First-principles data

Crystal, Symmetry, Case, Theory, Remark, Result
zinc-blende SiGe, F-43m, "v_{Si}, an ordered alloy", DFT-HSE06, another spin is within 0.1 eV, defect magnetic moment μ in the q = 0 state 0 Bohr magnetons; defect magnetic moment μ in the q = -2 state 2 Bohr magnetons
bixbyite In2O3, Ia-3, Ge on In's site next to Mo on In's site, DFT-HSE06, -, defect magnetic moment μ in the q = +4 state 0 Bohr magnetons; defect magnetic moment μ in the q = +3 state 1 Bohr magnetons
monoclinic ZrO2, -, Sr_{Zr}-Ga_{Zr} complex, DFT-HSE06, -, defect magnetic moment μ in the q = -3 state 0 Bohr magnetons
Cu2O, Pn-3m, v_{O}-Cl_{O} complex, DFT-HSE06, -, defect magnetic moment μ in the q = +1 state 0 Bohr magnetons; defect magnetic moment μ in the q = 0 state 1 Bohr magnetons; defect magnetic moment μ in the q = -1 state 0 Bohr magnetons
hexagonal GaN, -, C_{Ga}-B_{Ga} complex, DFT-HSE06, -, defect magnetic moment μ in the q = +2 state 1 Bohr magnetons; defect magnetic moment μ in the q = +1 state 0 Bohr magnetons
InGaZnO4, P2/m, "H_{i}-Li_{Zn} complex, an ordered alloy", DFT-HSE06, -, defect magnetic moment μ in the q = +1 state 1 Bohr magnetons; defect magnetic moment μ in the q = 0 state 0 Bohr magnetons
cubic Y2O3, -, v_{O}-v_{O} complex, DFT-HSE06, -, defect magnetic moment μ in the q = +4 state 0 Bohr magnetons; defect magnetic moment μ in the q = +3 state 1 Bohr magnetons; defect magnetic moment μ in the q = +2 state 0 Bohr magnetons; defect magnetic moment μ in the q = +1 state 1 Bohr magnetons; defect magnetic moment μ in the q = 0 state 0 Bohr magnetons; defect magnetic moment μ in the q = -1 state 1 Bohr magnetons
HfZrO4, Pc, "Ta_{Hf}-La_{Hf} complex, an ordered alloy", DFT-HSE06, -, defect magnetic moment μ in the q = +1 state 1 Bohr magnetons; defect magnetic moment μ in the q = 0 state 0 Bohr magnetons; defect magnetic moment μ in the q = -1 state 1 Bohr magnetons